Relaxed structures from a DFT study of interstitial O near the interface of SiO2 on Si0.5Ge0.5(001) strained to Si

They can include metastable forms and reference structures, such as a clean host or a free molecule. Learned potentials proposed many of the starting structures, and made any amorphous part.

A periodic cell (Ge44H6O70Si89), relaxed in r2SCAN:
209
Lattice="10.8886 0 0 0 10.8886 0 0.5626 0.159 30.5215" pbc="T T T"
O 8.425 2.723 0.217
Si 1.497 7.325 0.29
Si 3.899 9.385 0.568
Si 1.316 1.286 0.697
Si 7.343 1.576 0.718
Si 4.5 4.052 0.667
Si 7.482 7.373 0.744
Si 9.113 9.141 0.734
Si 9.448 3.885 0.807
O 2.037 5.891 0.809
Ge 5.572 8.241 1.893
Ge 0.111 8.293 1.931
Si 2.813 0.033 1.989
Si 2.938 5.192 1.994
Si 8.291 5.532 2.009
Ge 0.102 2.695 2.136
Ge 5.82 2.758 2.082
Si 8.276 10.846 2.092
Ge 4.208 6.765 3.305
Ge 4.247 1.386 3.361
Ge 9.743 6.8 3.402
Si 1.499 9.574 3.401
Si 6.867 9.554 3.441
Ge 9.623 1.304 3.52
Si 1.549 4.016 3.472
Si 7.039 4.184 3.501
Si 2.873 8.185 4.727
Si 2.914 2.719 4.835
Ge 5.559 5.449 4.843
Si 8.315 8.199 4.76
Si 8.339 2.779 4.863
Ge 0.184 5.402 4.851
Ge 0.144 10.831 4.894
Ge 5.546 10.884 4.867
Ge 1.555 1.351 6.243
Ge 6.971 1.398 6.238
Si 4.203 4.09 6.246
Ge 1.576 6.827 6.21
Ge 6.995 6.833 6.215
Si 4.16 9.505 6.213
Si 9.612 9.501 6.243
Si 9.681 4.074 6.265
Si 2.873 5.43 7.642
Si 8.311 5.413 7.62
Ge 0.147 8.182 7.624
Ge 5.588 8.214 7.626
Si 2.847 10.833 7.639
Si 8.297 10.872 7.634
Ge 0.176 2.743 7.667
Ge 5.596 2.775 7.656
Ge 4.186 1.359 9.011
Ge 9.656 6.777 9.025
Si 6.955 9.555 9.046
Ge 9.642 1.351 9.061
Si 1.556 4.087 9.056
Si 6.993 4.099 9.058
Ge 4.214 6.812 9.056
Si 1.511 9.519 9.051
Si 2.895 2.748 10.444
Ge 11.037 5.389 10.45
Si 8.303 8.175 10.389
Ge 5.558 10.896 10.444
Si 8.313 2.757 10.469
Ge 5.609 5.42 10.47
Si 2.858 8.204 10.452
Ge 11.028 10.844 10.475
Ge 1.543 6.779 11.848
Si 9.598 9.483 11.815
Ge 1.565 1.361 11.85
Ge 6.919 1.407 11.872
Si 4.227 4.074 11.866
Si 9.667 4.071 11.88
Ge 7.011 6.819 11.865
Si 4.172 9.574 11.851
Ge 10.958 8.117 13.209
Ge 5.587 8.247 13.196
Si 8.223 10.808 13.171
Ge 11.072 2.73 13.261
Si 2.912 5.411 13.255
Si 8.344 5.419 13.284
Si 2.867 10.891 13.318
Ge 5.567 2.798 13.371
Ge 9.607 1.25 14.502
Ge 4.269 6.852 14.62
Si 1.457 9.447 14.55
Si 1.592 4.075 14.654
Si 7.024 4.151 14.742
Si 6.917 9.541 14.667
Ge 4.175 1.399 14.816
Ge 9.642 6.779 14.762
Si 10.934 10.72 15.861
Si 8.378 2.66 15.966
Si 2.8 8.168 15.959
Ge 11.127 5.381 16.094
Ge 5.815 5.711 16.117
Si 8.261 8.235 16.081
Si 3.023 2.993 16.215
Ge 5.62 10.89 16.169
O 1.08 0.881 16.576
Si 10.084 3.601 17.253
Si 3.973 9.612 17.342
Si 7.317 1.165 17.418
Si 4.232 4.599 17.353
Si 1.83 6.581 17.39
Si 9.438 9.749 17.369
Si 0.812 1.994 17.726
O 2.305 2.648 17.708
Ge 6.933 7.185 17.773
O 3.069 5.634 17.903
O 8.413 10.928 17.913
H 3.058 10.565 18.031
O 5.012 3.969 18.637
H 9.652 3.993 18.606
O 6.808 2.004 18.723
O 1.115 7.207 18.712
O 10 8.959 18.697
Si 5.318 8.558 18.876
O 0.36 1.193 19.058
Si 6.322 3.399 19.385
O 7.545 4.474 19.415
O 9.597 6.405 19.448
Si 10.639 7.661 19.442
Si 8.013 6.027 19.639
O 5.926 9.841 19.728
O 4.696 7.538 20.01
Si 10.939 1.211 20.641
O 5.856 3.1 20.887
O 11.041 8.113 20.941
O 9.341 1.149 20.972
O 0.679 2.574 21.207
O 7.747 6.338 21.225
Si 5.635 10.394 21.229
O 4.652 0.782 21.302
O 0.707 10.748 21.268
O 3.268 2.965 21.533
Si 4.529 7.659 21.622
Si 4.728 2.338 21.751
O 7.039 10.876 21.842
O 1.589 4.946 21.932
Si 10.927 9.41 21.901
O 3.011 7.261 22.007
O 4.926 9.178 22.047
Si 8.596 0.237 22.101
Si 1.792 3.328 22.095
O 9.346 9.691 22.138
O 5.486 6.629 22.405
Si 6.993 6.117 22.648
Si 2.33 6.057 22.847
O 6.999 4.565 23.132
O 5.234 2.526 23.28
O 0.755 9.122 23.312
O 8.751 0.97 23.525
O 1.545 2.808 23.602
O 3.485 5.242 23.637
O 7.628 7.022 23.833
O 1.349 6.663 23.97
Si 6.228 3.511 24.105
H 1.996 3.227 24.343
Si 0.623 8.012 24.476
O 9.98 7.642 24.73
O 7.246 2.58 24.945
Si 8.119 1.216 24.983
O 5.362 4.364 25.175
Si 3.944 5.128 25.174
Si 8.513 7.203 25.174
O 7.208 10.816 25.404
O 4.082 6.592 25.832
O 1.261 8.569 25.834
O 2.772 4.232 25.858
O 8.553 5.769 25.947
O 9.365 1.431 25.993
O 7.956 8.374 26.158
O 5.446 8.861 26.23
H 2.754 10.574 26.244
Si 6.897 9.578 26.413
O 0.743 2.771 26.698
Si 4.545 7.695 26.926
Si 2.101 9.44 26.906
Si 10.145 2.26 27.135
Si 2.027 3.637 27.163
Si 8.879 5.173 27.419
O 9.276 3.598 27.453
O 3.236 8.437 27.525
O 3.086 2.674 27.918
O 5.226 4.214 27.934
O 6.952 10.219 27.909
O 10.12 6.05 28
O 1.103 10.015 28.046
O 1.618 4.879 28.107
O 5.379 6.887 28.071
O 5.394 1.495 28.175
O 7.561 5.367 28.329
O 10.342 1.226 28.374
Si 4.573 2.846 28.527
Si 5.984 5.484 28.623
Si 11.39 5.701 28.943
Si 6.19 0.305 28.955
Si 11.023 10.809 29.068
O 1.176 7.074 29.489
O 9.917 9.786 29.681
H 7.783 7.254 29.836
O 5.133 10.302 29.802
O 7.271 1.023 29.914
O 4.531 3.06 30.134
O 10.844 4.724 30.106
H 2.461 2.348 30.23
O 5.749 5.377 30.232
O 0.962 0.377 30.376
O 3.329 8.479 30.517

A periodic cell (Ge44H6O70Si89, charge +1, net moment 1 μB), relaxed in r2SCAN:
209
Lattice="10.8886 0 0 0 10.8886 0 0.5626 0.159 30.5215" pbc="T T T"
O 2.77 8.319 -0.002
O 8.428 2.724 0.222
Si 1.501 7.323 0.281
Si 3.902 9.385 0.557
Si 1.316 1.279 0.684
Si 7.347 1.573 0.709
Si 4.503 4.051 0.655
Si 7.484 7.368 0.738
Si 9.113 9.141 0.722
Si 9.456 3.885 0.799
O 2.038 5.894 0.815
Ge 5.576 8.239 1.89
Ge 0.112 8.294 1.92
Si 2.817 0.032 1.987
Si 2.945 5.192 1.99
Si 8.296 5.53 2.01
Ge 0.112 2.693 2.134
Ge 5.821 2.757 2.074
Si 8.283 10.845 2.09
Ge 4.216 6.767 3.3
Ge 4.252 1.386 3.353
Ge 9.751 6.802 3.394
Si 1.5 9.571 3.39
Si 6.87 9.554 3.433
Ge 9.632 1.305 3.511
Si 1.555 4.014 3.466
Si 7.043 4.177 3.49
Si 2.876 8.183 4.729
Si 2.919 2.717 4.839
Ge 0.19 5.402 4.849
Ge 5.567 5.452 4.841
Si 8.321 8.199 4.762
Si 8.343 2.777 4.865
Ge 0.152 10.828 4.895
Ge 5.551 10.885 4.865
Ge 1.56 1.347 6.24
Ge 6.977 1.393 6.235
Si 4.213 4.09 6.239
Ge 1.581 6.822 6.206
Ge 7.003 6.83 6.212
Si 4.166 9.506 6.206
Si 9.619 9.501 6.239
Si 9.689 4.075 6.259
Si 2.883 5.428 7.649
Si 8.32 5.413 7.628
Ge 0.155 8.179 7.63
Ge 5.591 8.211 7.631
Si 2.857 10.831 7.649
Si 8.304 10.87 7.643
Ge 0.181 2.741 7.673
Ge 5.602 2.774 7.66
Ge 4.194 1.361 9.012
Ge 9.664 6.777 9.028
Si 6.96 9.551 9.045
Ge 9.648 1.351 9.063
Si 1.564 4.084 9.054
Si 7 4.097 9.057
Ge 4.221 6.811 9.059
Si 1.518 9.516 9.052
Si 8.308 8.173 10.402
Si 2.901 2.746 10.459
Si 8.317 2.755 10.482
Ge 5.618 5.419 10.482
Ge 11.047 5.389 10.461
Si 2.863 8.2 10.468
Ge 11.037 10.843 10.486
Ge 5.565 10.894 10.455
Si 9.606 9.482 11.821
Ge 1.572 1.358 11.857
Ge 6.923 1.406 11.879
Si 4.235 4.074 11.873
Si 9.675 4.071 11.885
Ge 1.551 6.775 11.859
Ge 7.018 6.817 11.874
Si 4.179 9.573 11.857
Ge 10.963 8.114 13.225
Ge 5.593 8.245 13.213
Si 8.229 10.806 13.184
Ge 11.078 2.726 13.277
Si 2.921 5.408 13.274
Si 8.353 5.417 13.301
Si 2.875 10.89 13.334
Ge 5.574 2.797 13.387
Ge 9.61 1.249 14.511
Ge 4.275 6.849 14.635
Si 1.466 9.445 14.559
Si 1.598 4.071 14.665
Si 6.925 9.54 14.679
Ge 4.181 1.398 14.828
Si 7.031 4.151 14.756
Ge 9.649 6.777 14.777
Si 10.941 10.72 15.873
Si 8.387 2.659 15.983
Si 2.806 8.167 15.974
Ge 11.136 5.378 16.111
Ge 5.824 5.712 16.134
Si 8.267 8.234 16.098
Si 3.03 2.991 16.234
Ge 5.627 10.889 16.183
O 1.085 0.894 16.569
Si 10.091 3.6 17.272
Si 7.324 1.163 17.434
Si 4.241 4.598 17.372
Si 1.837 6.581 17.408
Si 3.978 9.612 17.354
Si 9.448 9.748 17.387
Si 0.819 1.988 17.739
O 2.312 2.643 17.72
Ge 6.941 7.185 17.789
O 3.076 5.633 17.912
O 8.42 10.926 17.92
H 3.059 10.569 18.031
O 5.021 3.965 18.648
H 9.66 3.993 18.624
O 6.812 2.003 18.733
O 1.121 7.208 18.724
O 10.009 8.957 18.707
Si 5.322 8.56 18.893
O 0.361 1.172 19.056
Si 6.33 3.398 19.402
O 7.553 4.473 19.415
O 9.604 6.405 19.453
Si 10.646 7.66 19.46
Si 8.023 6.022 19.654
O 5.927 9.847 19.732
O 4.699 7.538 20.017
Si 10.947 1.206 20.646
O 5.868 3.101 20.901
O 9.35 1.148 20.974
O 11.045 8.114 20.956
O 0.692 2.577 21.185
O 7.752 6.335 21.232
Si 5.64 10.398 21.239
O 4.658 0.786 21.309
O 0.717 10.747 21.276
O 3.278 2.972 21.531
Si 4.532 7.659 21.632
Si 4.733 2.341 21.763
O 7.048 10.875 21.842
O 1.591 4.947 21.934
Si 10.936 9.413 21.916
O 3.014 7.261 22.011
Si 8.603 0.241 22.108
Si 1.797 3.328 22.088
O 4.931 9.18 22.051
O 9.355 9.696 22.151
O 5.492 6.63 22.41
Si 6.997 6.117 22.659
Si 2.333 6.055 22.851
O 7.004 4.566 23.141
O 5.236 2.529 23.292
O 0.766 9.124 23.324
O 8.752 0.981 23.527
O 1.544 2.794 23.589
O 3.491 5.24 23.638
O 7.636 7.027 23.835
O 1.356 6.662 23.978
Si 6.232 3.513 24.116
H 1.996 3.206 24.333
Si 0.631 8.01 24.485
O 9.989 7.642 24.739
Si 8.119 1.218 24.986
O 7.248 2.582 24.958
O 5.366 4.37 25.184
Si 3.946 5.128 25.175
Si 8.521 7.204 25.177
O 7.209 10.815 25.402
O 4.076 6.591 25.839
O 1.269 8.567 25.845
O 2.776 4.226 25.856
O 8.555 5.768 25.948
O 9.364 1.424 26.001
O 7.962 8.373 26.163
O 5.45 8.858 26.226
H 2.757 10.581 26.247
Si 6.901 9.575 26.407
O 0.746 2.764 26.694
Si 4.547 7.697 26.925
Si 2.11 9.444 26.908
Si 10.148 2.258 27.133
Si 2.029 3.631 27.157
Si 8.881 5.171 27.416
O 9.283 3.597 27.458
O 3.246 8.446 27.534
O 3.086 2.669 27.918
O 5.226 4.215 27.935
O 6.955 10.215 27.907
O 10.118 6.05 28.005
O 1.62 4.871 28.106
O 5.383 6.889 28.073
O 1.115 10.017 28.057
O 5.4 1.497 28.176
O 7.565 5.363 28.333
O 10.348 1.23 28.382
Si 4.573 2.845 28.521
Si 5.987 5.486 28.617
Si 6.195 0.304 28.946
Si 11.395 5.698 28.934
Si 11.025 10.808 29.064
O 1.181 7.071 29.485
O 9.914 9.784 29.674
H 7.783 7.244 29.832
O 5.138 10.305 29.802
O 7.277 1.017 29.913
O 4.526 3.059 30.132
O 10.854 4.727 30.109
H 2.456 2.335 30.209
O 5.753 5.378 30.231
O 0.949 0.367 30.392

A periodic cell (Ge44H6O70Si89), relaxed in r2SCAN:
209
Lattice="10.8886 0 0 0 10.8886 0 0.5626 0.159 30.5215" pbc="T T T"
O 2.831 8.216 0.133
O 8.367 2.675 0.241
Si 4.605 3.85 0.413
Si 1.634 7.173 0.602
Si 3.936 9.357 0.599
Si 1.375 1.327 0.699
Si 7.299 1.52 0.749
Si 7.486 7.372 0.743
Si 9.127 9.135 0.748
Si 9.423 3.802 0.832
O 3.2 4.445 0.924
Ge 5.598 8.244 1.932
Si 2.823 0.03 1.992
Si 2.59 5.532 2.003
Si 8.297 5.523 1.988
Ge 0.095 8.298 1.984
Ge 5.769 2.75 2.086
Si 8.275 10.827 2.122
Ge 0.093 2.671 2.17
Ge 4.178 6.788 3.316
Ge 4.196 1.418 3.378
Ge 9.682 6.823 3.436
Si 1.487 9.601 3.426
Si 1.419 4.137 3.491
Si 7.01 4.195 3.472
Si 6.847 9.575 3.48
Ge 9.609 1.295 3.551
Si 2.855 8.209 4.748
Si 2.855 2.809 4.797
Ge 5.535 5.457 4.835
Si 8.273 8.221 4.798
Ge 5.505 0.032 4.88
Si 8.302 2.789 4.856
Ge 10.972 5.443 4.928
Ge 0.131 10.842 4.93
Ge 1.53 1.411 6.233
Ge 6.944 1.416 6.248
Si 4.174 4.111 6.245
Ge 6.951 6.845 6.23
Ge 1.546 6.853 6.227
Si 4.13 9.534 6.232
Si 9.607 4.083 6.303
Si 9.593 9.511 6.269
Si 2.848 5.45 7.648
Si 8.255 5.431 7.649
Ge 5.554 8.233 7.639
Si 2.815 10.879 7.637
Si 8.273 10.889 7.645
Ge 5.564 2.793 7.659
Ge 11.027 2.764 7.679
Ge 11.014 8.2 7.652
Ge 4.163 1.378 9.021
Ge 9.63 6.786 9.037
Ge 9.616 1.365 9.074
Si 1.53 4.104 9.06
Si 6.949 4.112 9.079
Ge 4.185 6.828 9.068
Si 1.489 9.553 9.058
Si 6.932 9.568 9.053
Si 8.282 8.189 10.398
Ge 5.536 10.909 10.449
Si 2.87 2.764 10.451
Si 8.285 2.772 10.477
Ge 5.574 5.436 10.488
Ge 11.015 5.401 10.458
Si 2.836 8.229 10.455
Ge 11.003 10.862 10.489
Ge 1.526 6.795 11.847
Si 9.578 9.495 11.824
Ge 1.546 1.374 11.859
Ge 6.898 1.416 11.879
Si 4.201 4.084 11.879
Si 9.648 4.08 11.886
Ge 6.992 6.83 11.871
Si 4.156 9.587 11.858
Ge 10.945 8.128 13.21
Ge 5.574 8.26 13.201
Si 8.203 10.818 13.179
Ge 11.053 2.741 13.269
Si 2.891 5.427 13.26
Si 8.328 5.427 13.287
Si 2.852 10.902 13.323
Ge 5.547 2.803 13.378
Ge 9.591 1.256 14.507
Ge 4.261 6.859 14.621
Si 1.448 9.451 14.553
Si 1.578 4.086 14.656
Si 7.011 4.152 14.742
Si 6.902 9.549 14.676
Ge 4.162 1.399 14.828
Ge 9.635 6.786 14.758
Si 10.928 10.727 15.86
Si 8.362 2.664 15.972
Si 2.796 8.175 15.961
Ge 11.116 5.391 16.096
Ge 5.811 5.715 16.113
Si 8.265 8.246 16.075
Si 3.015 3.002 16.214
Ge 5.603 10.887 16.186
O 1.083 0.895 16.554
Si 10.075 3.609 17.247
Si 7.306 1.162 17.423
Si 4.23 4.605 17.351
Si 1.829 6.584 17.383
Si 3.971 9.591 17.37
Si 9.438 9.756 17.374
Si 0.803 2.003 17.705
O 2.295 2.658 17.707
Ge 6.955 7.175 17.757
O 3.067 5.639 17.902
O 8.408 10.93 17.916
H 3.058 10.537 18.073
O 5.011 3.968 18.63
H 9.663 3.987 18.611
O 6.798 1.995 18.732
O 1.122 7.22 18.703
O 9.996 8.962 18.701
Si 5.352 8.531 18.88
O 11.219 1.192 19.023
Si 6.32 3.4 19.379
O 7.551 4.465 19.392
O 9.613 6.404 19.444
Si 10.648 7.665 19.438
Si 8.03 6.014 19.626
O 5.957 9.825 19.715
O 4.801 7.491 20.035
Si 10.953 1.215 20.613
O 5.856 3.117 20.885
O 11.069 8.115 20.933
O 9.368 1.15 20.991
O 0.704 2.583 21.154
O 7.769 6.303 21.215
Si 5.679 10.377 21.218
O 0.749 10.757 21.217
O 4.698 0.768 21.281
O 3.284 2.929 21.555
Si 4.609 7.634 21.642
Si 4.752 2.318 21.748
O 7.088 10.84 21.828
O 1.616 4.949 21.879
Si 10.995 9.423 21.882
O 3.081 7.241 21.987
O 4.976 9.166 22.046
Si 8.636 0.224 22.115
Si 1.799 3.33 22.067
O 9.421 9.698 22.168
O 5.562 6.633 22.475
Si 7.064 6.071 22.661
Si 2.362 6.046 22.805
O 7.059 4.511 23.125
O 5.281 2.48 23.272
O 0.895 9.155 23.259
O 8.748 0.95 23.543
O 1.498 2.835 23.573
O 3.497 5.196 23.587
O 7.778 6.933 23.831
O 1.389 6.671 23.927
Si 6.272 3.465 24.097
H 1.947 3.245 24.319
Si 0.742 8.061 24.436
O 10.079 7.791 24.695
Si 8.157 1.183 25.018
O 7.254 2.531 24.981
O 5.392 4.354 25.125
Si 3.975 5.115 25.117
Si 8.677 7.182 25.15
O 7.301 10.762 25.492
O 4.123 6.59 25.745
O 2.808 4.247 25.84
O 1.425 8.597 25.781
O 8.896 5.761 25.913
O 9.435 1.429 25.977
O 8.029 8.274 26.162
O 5.525 8.805 26.253
H 2.912 10.554 26.383
Si 6.994 9.483 26.455
O 0.892 2.646 26.663
Si 4.618 7.615 26.898
Si 2.219 9.391 26.946
Si 10.272 2.209 27.109
Si 2.169 3.52 27.133
O 9.479 3.587 27.445
Si 9.129 5.171 27.403
O 3.318 8.336 27.551
O 3.306 2.544 27.738
O 5.514 4.025 27.78
O 5.575 1.272 27.968
O 5.457 6.716 27.97
O 7.082 10.015 27.993
O 10.367 6 28.074
O 1.172 9.91 28.074
O 1.771 4.656 28.206
O 7.754 5.393 28.218
O 10.43 1.162 28.339
Si 4.811 2.656 28.314
Si 6.169 5.348 28.482
Si 6.264 0.155 28.942
Si 0.682 5.502 29.052
Si 11.115 10.77 29.07
O 9.994 9.784 29.713
O 1.452 6.723 29.781
H 7.738 7.28 29.838
O 5.133 10.223 29.777
O 7.266 0.928 29.945
O 4.812 2.781 29.923
O 10.883 4.511 30.114
O 5.935 5.178 30.082
O 1.073 0.409 30.336
H 2.557 2.423 30.276

A periodic cell (Ge44H6O70Si89, charge -2), relaxed in r2SCAN:
209
Lattice="10.8886 0 0 0 10.8886 0 0.5626 0.159 30.5215" pbc="T T T"
O 8.433 2.73 0.215
Si 1.507 7.334 0.314
Si 3.898 9.39 0.593
Si 1.331 1.308 0.725
Si 7.356 1.585 0.742
Si 4.511 4.058 0.699
Si 9.123 9.149 0.749
Si 9.45 3.888 0.836
O 2.058 5.891 0.798
Si 7.492 7.392 0.774
Ge 0.118 8.299 1.949
Ge 5.573 8.255 1.912
Si 2.816 0.038 2.006
Si 2.943 5.202 2.011
Si 8.292 5.535 2.022
Ge 5.828 2.76 2.107
Si 8.284 10.849 2.109
Ge 0.1 2.697 2.162
Ge 4.211 6.775 3.324
Ge 4.247 1.391 3.381
Ge 9.739 6.808 3.42
Si 1.512 9.575 3.421
Ge 9.62 1.308 3.55
Si 1.554 4.025 3.484
Si 7.053 4.191 3.519
Si 6.875 9.561 3.456
Si 2.875 8.185 4.744
Si 2.915 2.727 4.842
Si 8.311 8.213 4.766
Si 8.339 2.79 4.881
Ge 0.177 5.396 4.868
Ge 5.568 5.451 4.86
Ge 0.149 10.824 4.914
Ge 5.546 10.877 4.885
Ge 1.581 6.823 6.226
Ge 7.013 6.84 6.237
Si 4.157 9.496 6.234
Ge 1.566 1.356 6.261
Ge 6.978 1.397 6.254
Si 4.203 4.088 6.258
Si 9.678 4.068 6.293
Si 9.605 9.495 6.257
Si 2.87 5.416 7.646
Si 8.308 5.401 7.63
Ge 0.144 8.185 7.629
Ge 5.589 8.215 7.637
Si 2.848 10.823 7.647
Si 8.291 10.858 7.637
Ge 0.173 2.743 7.681
Ge 5.592 2.776 7.663
Ge 4.183 1.352 9.021
Ge 9.648 6.775 9.031
Ge 9.63 1.345 9.067
Si 1.565 4.08 9.067
Si 7 4.09 9.063
Ge 4.205 6.806 9.062
Si 1.518 9.511 9.056
Si 6.964 9.548 9.056
Si 8.304 8.174 10.393
Ge 5.559 10.878 10.444
Si 2.895 2.742 10.45
Si 8.312 2.755 10.467
Ge 5.607 5.402 10.468
Ge 11.039 5.379 10.451
Si 2.857 8.202 10.451
Ge 11.023 10.825 10.474
Ge 1.568 1.343 11.848
Si 9.598 9.468 11.826
Si 4.162 9.567 11.847
Ge 6.931 1.392 11.874
Si 4.228 4.059 11.87
Si 9.663 4.063 11.879
Ge 1.556 6.765 11.851
Ge 7.016 6.806 11.863
Ge 11.073 2.727 13.247
Si 2.913 5.389 13.248
Ge 10.964 8.109 13.206
Ge 5.587 8.245 13.185
Si 8.227 10.788 13.173
Si 8.339 5.402 13.276
Si 2.863 10.871 13.313
Ge 5.568 2.788 13.37
Ge 9.611 1.24 14.497
Si 1.595 4.063 14.647
Ge 4.263 6.846 14.611
Si 1.46 9.436 14.553
Si 7.027 4.141 14.742
Si 6.916 9.531 14.667
Ge 4.164 1.391 14.814
Ge 9.636 6.768 14.755
Si 10.927 10.7 15.854
Si 8.38 2.649 15.959
Si 2.801 8.162 15.957
Ge 11.131 5.374 16.082
Ge 5.813 5.702 16.104
Si 8.262 8.228 16.072
Si 3.024 2.99 16.206
Ge 5.621 10.887 16.163
O 1.073 0.847 16.601
Si 10.086 3.593 17.24
Si 4.23 4.598 17.342
Si 3.979 9.602 17.339
Si 7.321 1.154 17.41
Si 1.833 6.569 17.381
Si 9.43 9.74 17.359
Si 0.813 1.988 17.715
O 2.308 2.634 17.706
Ge 6.934 7.171 17.761
O 3.071 5.628 17.921
O 8.413 10.919 17.933
H 3.076 10.54 18.065
O 5.011 3.965 18.636
H 9.665 3.975 18.602
O 6.812 1.994 18.726
O 1.114 7.194 18.712
O 9.993 8.953 18.702
Si 5.329 8.545 18.866
O 0.373 1.216 19.077
Si 6.323 3.392 19.371
O 7.547 4.464 19.434
Si 10.637 7.652 19.429
O 9.596 6.396 19.463
Si 8.006 6.025 19.628
O 5.934 9.826 19.74
O 4.707 7.535 20.022
Si 10.936 1.213 20.646
O 5.854 3.094 20.881
O 11.043 8.105 20.936
O 9.337 1.147 20.98
O 7.744 6.339 21.225
Si 5.635 10.387 21.228
O 4.649 0.775 21.307
O 0.666 2.565 21.256
O 0.7 10.745 21.272
O 3.265 2.956 21.537
Si 4.536 7.659 21.626
Si 4.73 2.334 21.744
Si 10.921 9.401 21.889
O 7.033 10.877 21.857
O 1.592 4.939 21.956
O 3.018 7.256 22.017
Si 8.594 0.23 22.101
Si 1.796 3.32 22.116
O 4.922 9.18 22.06
O 9.339 9.682 22.132
O 5.491 6.638 22.428
Si 7 6.121 22.648
Si 2.336 6.056 22.858
O 7.001 4.568 23.136
O 5.234 2.527 23.276
O 0.749 9.12 23.304
O 8.759 0.954 23.53
O 1.576 2.804 23.63
O 3.49 5.243 23.652
O 7.646 7.019 23.836
O 1.352 6.668 23.978
Si 6.229 3.509 24.101
H 2.017 3.242 24.366
Si 0.629 8.021 24.478
O 9.99 7.653 24.749
O 7.251 2.575 24.933
Si 8.129 1.216 24.986
O 5.365 4.356 25.178
Si 3.953 5.13 25.188
Si 8.521 7.207 25.185
O 7.218 10.82 25.418
O 4.104 6.597 25.834
O 1.282 8.592 25.822
O 2.777 4.244 25.873
O 9.38 1.447 25.985
O 8.565 5.776 25.957
O 7.958 8.38 26.163
O 5.452 8.869 26.243
H 2.785 10.576 26.257
Si 6.903 9.586 26.435
O 0.755 2.782 26.706
Si 4.556 7.697 26.94
Si 2.114 9.449 26.915
Si 10.155 2.268 27.141
Si 2.037 3.646 27.186
O 9.282 3.604 27.448
Si 8.892 5.181 27.434
O 3.238 8.431 27.525
O 3.101 2.681 27.924
O 5.238 4.219 27.938
O 6.959 10.228 27.924
O 10.137 6.053 28.005
O 1.107 10.03 28.036
O 1.625 4.887 28.123
O 5.392 6.888 28.075
O 5.402 1.498 28.183
O 7.57 5.372 28.331
O 10.345 1.227 28.366
Si 4.588 2.851 28.546
Si 5.994 5.485 28.644
Si 6.196 0.312 28.984
Si 11.398 5.706 28.973
Si 11.038 10.821 29.08
O 1.183 7.083 29.502
O 9.937 9.8 29.686
O 5.135 10.305 29.812
O 7.28 1.039 29.923
H 7.786 7.271 29.864
O 4.55 3.071 30.144
O 10.841 4.722 30.115
O 5.759 5.378 30.242
H 2.474 2.384 30.268
O 0.996 0.413 30.356
O 3.333 8.489 30.509
